Within HSE, a nanosheet of SnPtS4 (space group P2/m) (2-layer) is found to have an electron affinity of 4.61 eV.
Within GGA-PBEsol, the (11-20) face of lanthanum yttrium oxide (LaYO3) (space group P3m1) (3.8 Å slab) is found to have an electron affinity of 1.50 eV.
Within vdW-DF, the (11-20) face of AlBN2 (space group P3m1) (7.2 Å slab) is found to have an electron affinity of 2.57 eV.
The (110) face of chalcopyrite silver indium sulfide (4.2 Å slab) was studied in LDA, where its electron affinity equals 4.25 eV.
The (110) surface of alpha-CsCl (space group Pm-3m) (8.6 Å film) was studied in HSE06@PBE, where its electron affinity equals 0.84 eV.
The (010) surface of GeSi2C2Sn (space group Cm) (3.5 Å film) was studied in GGA-PBEsol, where its electron affinity equals 3.73 eV.
Within PBE+D3, the (110) face of chalcopyrite copper indium sulfide (space group I-42d) (3.9 Å slab) is found to have an electron affinity of 4.04 eV. In the lab, CuInS2 (chalcopyrite, I-42d) shows an electron affinity of 4.04 eV.
The (001) surface of strontianite (SrCO3) (space group Pnma) (8.5 Å film) was studied in GGA-PBE (remark: doubtful), where its electron affinity equals 0.98 eV.
The (110) face of periclase (magnesium oxide) (10.4 Å slab) was studied in GGA-PBE, where its electron affinity equals 2.50 eV. When MgO (rocksalt, Fm-3m) is measured, the electron affinity is 0.85 eV (300 K).
The (11-20) face of CaHfO2F2 (space group R3m) (5.5 Å slab) was studied in GGA-PBEsol, where its electron affinity equals 2.62 eV.
The (100) face of β-NaFeO2-type zinc germanium nitride (13.6 Å slab) was studied in LDA, where its electron affinity equals 4.47 eV.
A neutral vacant tellurium site (Va_Te) (next to 2 Bi and 1 Sb) in a sheet of BiSbSeTe2 (cell size N_atoms = 20) was studied in GGA-PBE (remark: doubtful), where its electron affinity equals 4.24 eV.